Calculated properties

Task: estimate the GGA-PBEsol result for a neutral Ge vacancy (site 2 of 3) in SnGe3SeTe3 (Pm) (32-atom cell, from the pure elements).
Answer: formation energy 0.38 eV

Task: estimate the PET-OMat-S (machine-learned potential) result for Au$_6$In$_3$Sb$_2$ (P2$_1$/c, no. 14).
Answer: lowest optical phonon at the zone centre (negative if imaginary) 14.42 cm⁻¹

Task: estimate the r²SCAN result for a neutral In vacancy (site 1 of 2) in In2Ga3BAs6 (Pmm2) (24-atom cell).
Answer: mean outward shift of the defect site's first shell of neighbours -0.382 Å and largest shift of a host atom 0.495 Å

Q: What does r2SCAN+SOC give for a neutral Ti-on-W antisite in Hf$_2$WTiC$_4$ (R3m, no. 160) (32-atom simulation cell, with respect to the elemental phases)?
A: The formation energy is -2.45 eV.